crystal  space group  method  remark  formation energy [eV per atom]  experiment
molybdenum trioxide  P$\bar{4}$2$_1$m, no. 113  r2SCAN meta-GGA  -  -2.1  MoO3 (Pnma): formation enthalpy = -180 kcal/mol
Cl1 Cs1 I6  R$\bar{3}$m, no. 166  GGA-PBEsol  -  -0.7  -
Si4GeSn3  P2  HSE06 hybrid DFT  -  0.1  -
At1 Na1 O3  R3c, no. 161  r2SCAN meta-GGA  -  -1.0  -
Ni1 Rh1 Ti2  P4/mmm, no. 123  GGA-PBEsol  -  -0.6  -
TiCo5S6  P-31m  r2SCAN meta-GGA  -  -0.5  -
Ba1 Pt1 Te1  P$\bar{6}$m2, no. 187  RPA@r²SCAN  -  -1.3  -
Au2 Bi2 Cs1 K1 Rb2  #6  GGA-PBEsol  -  -0.4  -
Ga1 Hf2 Zn1  Amm2, no. 38  r²SCAN+SOC  doubtful: it includes the strain energy of another functional's geometry  -0.4  -
Ag2 Rh3 Sb1  P$\bar{3}$m1, no. 164  r²SCAN-L  doubtful: it includes the strain energy of another functional's geometry  0.0  -
ordered Sn$_{0.5}$Ge$_{0.25}$Si$_{0.25}$  Pmm2, no. 25  PET-OMat-S (machine-learned potential)  -  0.1  -
ZrCuAl  P63/mmc  vdW-DF3-opt1  -  -0.4  -
TaNO  I41md  r2SCAN meta-GGA  -  -2.1  -
ordered In$_{0.75}$Al$_{0.25}$Sb$_{0.25}$P$_{0.75}$  Pmm2, no. 25  GGA-PBEsol  -  -0.2  -
ordered In$_{0.2}$Ga$_{0.2}$Al$_{0.6}$P  Imm2, no. 44  TM  -  -0.4  -
PdAl2Se4  P-42m  GGA-PBEsol  -  -0.5  -
Ge1 Na1 O4 Sc1  I$\bar{4}$, no. 82  GGA-PBEsol  -  -2.3  -
Al1 Mg1 Pt2  I4/mmm, no. 139  HSE06 hybrid DFT  -  -1.1  -
Ag1 In1 S5 Zn3  P1, no. 1  DFT-LDA  doubtful: it includes the strain energy of another functional's geometry  -0.7  -
NiAs-type scandium monotelluride  -  r²SCAN+SOC  -  -1.4  -
Au1 La1 O3  R$\bar{3}$c, no. 167  vdW-DF  -  -1.8  -
Hf3ZrGe4Sb4  I4mm  GGA-PBEsol  -  -0.6  -
Ca1 Ge1 Sr1  F$\bar{4}$3m, no. 216  r2SCAN meta-GGA  -  -0.7  -
Cl2 Li1 O4 Sb3  Amm2, no. 38  HSE06 hybrid DFT  -  -1.4  -